Compound & Space group & Case & Method & Remark & Result \\
\hline
Langmuir–Hinshelwood step H$_2$O* + Cl* → HCl* + OH* on the Al-terminated (110) face of γ-TiAl & - & - & harmonic transition-state theory on optB88-vdW//rev-vdW-DF2 & the same calculation in rev-vdW-DF2 missed its lab check on barriers & log10 k$_b$ (s⁻¹ per site, unit coverages) at 300 °C 10.3 \\
Si(110), with one H on each top Si atom & - & etch step (*Si)(*SiH)2SiF + HF(g) → (*Si)(*SiH)SiF2 + *SiH2 (HF breaking the Si-Si chain bond), 1.25 nm² cell & transition-state theory on rev-vdW-DF2//r2SCAN+rVV10 & r2SCAN+rVV10 missed its lab check on barriers & decadic logarithm of the barrier-crossing frequency per vacant site in s⁻¹ from the gas at 1 Torr and 25 °C -20.6; decadic logarithm of the barrier-crossing frequency per vacant site in s⁻¹ from the gas at 1 Torr and 250 °C -10.4; decadic logarithm of the barrier-crossing frequency per vacant site in s⁻¹ from the gas at 1 Torr and 600 °C -4.9; log10 of the forward rate constant (s⁻¹) at 25 °C, starting from the adsorbed reactant -15.4; log10 of the forward rate constant (s⁻¹) at 250 °C, starting from the adsorbed reactant -3.7 \\
IGZO & #10 & defect pair of substitutional Al on the Zn site and substitutional Li on the Zn site, Ga and Zn ordered in rows, charge 0, atom: Li with 5 O at 1.94 to 2.47 Å, part of the defect & DFT-r2SCAN & - & ground-state Bader charge of Li 0.86 e \\
layered hexagonal AlN co-doped with 25 cat% Mg and 25 cat% Si, held flat & - & fully relaxed Al$_{24}$Mg$_{12}$Si$_{12}$N$_{48}$ supercell, one special quasi-random structure & DFT-PBEsol & not checked against measurements & unit-cell edge length a 3.320 Å; unit-cell parameter c 4.160 Å \\